First-principles data

Mg2Zn11 (space group Pm-3); r²SCAN; Zn 3d partial density of states at the Fermi level per eV per Zn atom 0.005
VMn2Ru (space group F-43m); r²SCAN; V 3d partial density of states at the Fermi level per eV per V atom 0.92; Mn 3d partial density of states at the Fermi level per eV per Mn atom 0.67; Ru 4d partial density of states at the Fermi level per eV per Ru atom 0.66
Pt₆Ni₂W (space group No. 12); r²SCAN; W 5d partial density of states at the Fermi level per eV per W atom 0.63; Ni 3d partial density of states at the Fermi level per eV per Ni atom 0.87; Pt 5d partial density of states at the Fermi level per eV per Pt atom 0.73
Zn₂Mg₃Ba (space group No. 12); r²SCAN; Ba 5d partial density of states at the Fermi level per eV per Ba atom 1.34; Zn 3d partial density of states at the Fermi level per eV per Zn atom 0.006
Al₅Sr₂Ba (space group No. 194); r²SCAN; Ba 5d partial density of states at the Fermi level per eV per Ba atom 0.28; Sr 4d partial density of states at the Fermi level per eV per Sr atom 0.46; Al 3p partial density of states at the Fermi level per eV per Al atom 0.31
SrAg2Al2 (space group I4/mmm); r²SCAN; Sr 4d partial density of states at the Fermi level per eV per Sr atom 0.62; Ag 4d partial density of states at the Fermi level per eV per Ag atom 0.067; Al 3p partial density of states at the Fermi level per eV per Al atom 0.64
Zn₅Cu₇Ba (space group No. 44); r²SCAN; Ba 5d partial density of states at the Fermi level per eV per Ba atom 1.14; Cu 3d partial density of states at the Fermi level per eV per Cu atom 0.11; Zn 3d partial density of states at the Fermi level per eV per Zn atom 0.010
V5Ru4Rh (space group P4/mmm); r²SCAN; V 3d partial density of states at the Fermi level per eV per V atom 1.26; Ru 4d partial density of states at the Fermi level per eV per Ru atom 0.60; Rh 4d partial density of states at the Fermi level per eV per Rh atom 0.50